Experiment gives SnTe (Fm-3m) a longitudinal speed of sound of 3.23 km/s (298 K), a transverse speed of sound of 1750 m/s (ultrasonic pulse echo) and a Debye temperature of 150 K (rock salt, 300 K).
Q: What does DFT (LDA) give for rock salt SnTe?
A: The longitudinal speed of sound in a polycrystal is 3.788 km/s, the transverse speed of sound in a polycrystal is 2.224 km/s and the elastic Debye temperature is 234.0 K.

Task: estimate the PET-OMat-S (machine-learned potential) result for trigonal CdPb2SeTe2 [P-3m1, trigonal].
Answer: lowest optical phonon at the zone centre (negative if imaginary) 33.34 cm⁻¹

Q: What does SevenNet-0 (machine-learned potential) give for trigonal Mg4GeSiO8 [P3m1, trigonal]?
A: The bulk modulus is 106 GPa.

Q: What does PET-OMAD-S (machine-learned potential) give for orthorhombic TaZrSiGe [Pmm2, orthorhombic]?
A: The shear modulus (Hill average) is 54.48 GPa and the Young's modulus (Hill average) is 144.6 GPa.

Q: What does DFT-PBE give for Ba2FeNbO6 [Amm2] (-1.5% biaxial strain in the (001) plane)?
A: The longest distance from Fe to its first shell of neighbours is 2.208 Å and the strain normal to the (001) plane is 0.666 %.

Task: estimate the DFT (r2SCAN) result for cubic In3Y [Pm-3m, cubic] (in the YTl3 lattice).
Answer: density of states within about 0.2 eV of the Fermi level 0.444 states/eV per atom, shear modulus (Hill average) 19.94 GPa, Young's modulus (Hill average) 51.71 GPa, elastic constant C11 70.77 GPa, elastic constant C12 28.23 GPa and elastic constant C44 19.09 GPa

Q: What does DFT-PBEsol give for tetragonal TaHfSi2 [P4/mmm, tetragonal]?
A: The volume is 17.5 Å³ per atom.

Q: What does MACE-MPA-0 (machine-learned potential) give for cubic In3Lu [Pm-3m, cubic]?
A: The shear modulus (Hill average) is 28.80 GPa, the Young's modulus (Hill average) is 73.62 GPa, the elastic constant C11 is 84.08 GPa, the elastic constant C12 is 40.96 GPa, the elastic constant C44 is 34.95 GPa and the Poisson's ratio (Hill average) is 0.278.

Task: estimate the MACE-MPA-0 (machine-learned potential) result for L10 PdFe [P4/mmm, tetragonal].
Answer: bulk modulus 168 GPa

Q: What does rSCAN give for ScGaAs2 [P3m1] (remark: doubtful: it includes the strain energy of another functional's geometry)?
A: The energy of formation is -0.74 eV per atom.

Q: What does DFT-PBE give for hexagonal SnInAg2 [P-6m2, hexagonal] (uniaxial ε_[0001] = +1.5%, ε⊥ = 0) (remark: doubtful)?
A: The mean Fermi velocity is 9.284 10⁵ m/s.

Task: estimate the r2SCAN+rVV10 result for hexagonal NbNiS4 [P-6m2, hexagonal].
Answer: density of states within about 0.2 eV of the Fermi level 0.501 states/eV per atom

Task: estimate the WC result for monoclinic Mn3Cd2O8 [C2/m, monoclinic] (in the Zn2Mn3O8 lattice).
Answer: net moment 0.69 μB per atom

Q: What does DFT (LDA) give for a 2D sheet of SnTiSSe3?
A: The work function is 5.67 eV.

Q: What does DFT-PBEsol give for hexagonal BiMg [P-6m2, hexagonal] (-2% (0001) biaxial strain)?
A: The lattice constant a is 3.574 Å, the lattice constant c is 4.736 Å, the density is 7.394 g/cm³, the mean distance to the nearest neighbour is 3.141 Å, the shortest distance from Bi to its first shell of neighbours is 3.141 Å and the longest distance from Bi to its first shell of neighbours is 3.141 Å.

Measurements on SiO2 (P41212) find a static permittivity of 3.81 (cristobalite, ceramic, microwave frequency).
Q: What does DFT-PBE give for low cristobalite (SiO2)?
A: The static permittivity is 4.1.

Task: estimate the DFT-PBE result for rhombohedral Al8AsP3Sb4 [R3m, rhombohedral] (external pressure of 3 GPa).
Answer: calculated smallest direct gap 0.359 eV

Task: estimate the PET-MAD-S 1.6 (machine-learned potential) result for rhombohedral Ge3C [R3m, rhombohedral] (external pressure of 12 GPa).
Answer: volume 15.4 Å³ per atom

Task: estimate the vdW-DF-C09 result for trigonal GaBP2 [P3m1, trigonal].
Answer: lowest optical phonon at the zone centre (negative if imaginary) 111.1 cm⁻¹

Task: estimate the MACE-MPA-0 (machine-learned potential) result for tetragonal Cd2CaSrO4 [P4/mmm, tetragonal].
Answer: elastic constant C11 220.7 GPa, elastic constant C12 132.1 GPa, elastic constant C13 -4.32 GPa, elastic constant C33 119.6 GPa and elastic constant C44 -8.81 GPa

Q: What does Stillinger-Weber (force field) give for rhombohedral Zn2SSe [R3m, rhombohedral]?
A: The energy relative to the Cm structure is 3.42 meV/atom.

Q: What does PET-OMAD-S (machine-learned potential) give for K2PbAs2 [Ibam] (remark: without LO-TO splitting)?
A: The top optical phonon is 191 cm⁻¹.

Q: What does PET-MAD-S 1.6 (machine-learned potential) give for tetragonal Ga2PAs [P-4m2, tetragonal]?
A: The elastic constant C44 is 57.82 GPa, the Poisson's ratio (Hill average) is 0.235, the Vickers hardness (empirical estimate) is 6.787 GPa, the longitudinal speed of sound in a polycrystal is 5.234 km/s, the transverse speed of sound in a polycrystal is 3.079 km/s and the elastic Debye temperature is 365.5 K.

Q: What does PET-OMAD-S (machine-learned potential) give for orthorhombic NbTaO5 [Pmc21, orthorhombic] (-1.5% uniaxial strain parallel to [010])?
A: The volume is 17.4 Å³ per atom.

Q: What does DFT-PBE give for orthorhombic Mn3Co4Ge6 [Cmm2, orthorhombic]?
A: The lattice constant a is 5.079 Å, the lattice constant b is 8.717 Å and the lattice constant c is 7.849 Å.

Task: estimate the hybrid DFT (HSE06) result for a 2D sheet of FeGa2Li3S6 (remark: not the ground state).
Answer: ionization potential 7.39 eV

Q: What does DFT-PBE give for C15 Co2Ta?
A: The largest spin moment on one atom is 0.367 μB.

Q: What does MACE-MPA-0 (machine-learned potential) give for rhombohedral VNa4SiF12 [R-3m, rhombohedral]?
A: The lowest optical phonon at the zone centre (negative if imaginary) is -124.5 cm⁻¹.

Q: What does DFT-PBE give for InScSe3 [P63/mmc]?
A: The lowest optical phonon at the zone centre (negative if imaginary) is 30.96 cm⁻¹.

Q: What does hybrid DFT (HSE06) give for a 2D sheet of Al2TeSe (remark: doubtful)?
A: The ionization potential is 5.80 eV.

Q: What does DFT (LDA) give for rhombohedral TiLi2TeO6 [R3, rhombohedral]?
A: The mean electron mass is 1.01 electron masses.

Task: estimate the DFT (r2SCAN) result for monoclinic Li2N2S3O3 [C2, monoclinic] (+1% uniaxial strain parallel to [100]).
Answer: energy relative to the unstrained cell 0.193 meV/atom and uniaxial stress, positive in tension 0.401 GPa